Calculated properties

Formula & Symmetry & Case & Theory & Remark & Result \\
\hline
In₂NSb & R3m & - & PBE & doubtful & mean carrier speed at the Fermi energy 5.176 10⁵ m/s \\
CuTlO₂ (copper thallium oxide) & P4/mmm & at 12 GPa, started as P4/mmm & PBE & - & mean carrier speed at the Fermi energy 5.461 10⁵ m/s \\
intermetallic SnPb₃ & P3m1 & at 1.5 GPa & PBE & - & mean carrier speed at the Fermi energy 4.484 10⁵ m/s \\
intermetallic GdBi & Fm3̄m & +0.8% biaxial strain in the (111) plane & LDA & - & mean carrier speed at the Fermi energy 7.145 10⁵ m/s; largest atomic spin magnetic moment 7.045 μB \\
MnHgTe₂ (manganese mercury telluride) & R3m & - & PBEsol & not the ground state & mean carrier speed at the Fermi energy 2.729 10⁵ m/s; largest atomic spin magnetic moment 4.214 μB \\
MgGePBi & R3m & +0.8% uniaxial strain along [1-100] & PBE & - & mean carrier speed at the Fermi energy 7.472 10⁵ m/s; energy relative to the unstrained structure 0.292 meV per atom \\
AuGa & Cmmm & - & rSCAN & doubtful & mean carrier speed at the Fermi energy 12.03 10⁵ m/s \\
TaSiCSn & Pmm2 & - & r²SCAN & doubtful & mean carrier speed at the Fermi energy 3.335 10⁵ m/s \\
intermetallic Cu₃In & P3̄m1 & at 2 GPa & WC & - & mean carrier speed at the Fermi energy 8.880 10⁵ m/s \\
VN & Fm-3m & on the lattice of NbN & PBE & - & mean carrier speed at the Fermi energy 2.677 10⁵ m/s; spin polarization near the Fermi level 56.75 %; largest atomic spin magnetic moment 1.089 μB \\
PbHgSe₂ (lead mercury selenide) & R3̄m & at 1.5 GPa & PBE & - & mean carrier speed at the Fermi energy 4.685 10⁵ m/s \\
cubic NbN & - & - & r²SCAN & - & mean carrier speed at the Fermi energy 8.559 10⁵ m/s \\